{"compound": "iridium (Ir)", "space_group": "Fm-3m", "system": "random distribution of P on the Ir sublattice, 12.0 defects per 100 lattice sites, static lattice, directionally averaged", "method": "PBEsol + Kubo-Greenwood", "remark": "not checked against measurements; spin-orbit coupling, which is left out, would probably raise it; many defects may have changed form on relaxing; not fully relaxed", "residual resistivity [μΩ cm]": 65.0, "residual resistivity per defect concentration [μΩ cm per % of sites]": 5.4}
{"compound": "ZrN", "space_group": "Fm-3m", "system": "randomly placed Cl atoms on N sites, 5.8 per 100 lattice sites, or 12% of the N sites, atoms at rest, averaged over directions", "method": "PBEsol + Kubo-Greenwood", "remark": "not checked against measurements", "residual resistivity [μΩ cm]": 34.0, "residual resistivity per defect concentration [μΩ cm per % of sites]": 5.9}
{"compound": "Ru2Al3", "space_group": "I4/mmm", "system": "randomly placed Ru atoms on Al sites, 12.0 per 100 lattice sites, or 20% of the Al sites, atoms at rest, averaged over directions", "method": "PBEsol + Kubo-Greenwood", "remark": "not checked against measurements; run without spin, though such a defect may be magnetic; a cell changed shape, which a film might not allow", "residual resistivity [μΩ cm]": 233, "residual resistivity per defect concentration [μΩ cm per % of sites]": 19}
{"compound": "molybdenum (Mo)", "space_group": "Im-3m", "system": "N atoms randomly occupying interstitial sites, 12.0 defects per 100 lattice sites, static lattice, directionally averaged", "method": "PBEsol + Kubo-Greenwood", "remark": "not checked against measurements", "residual resistivity [μΩ cm]": 59.1, "residual resistivity per defect concentration [μΩ cm per % of sites]": 4.9}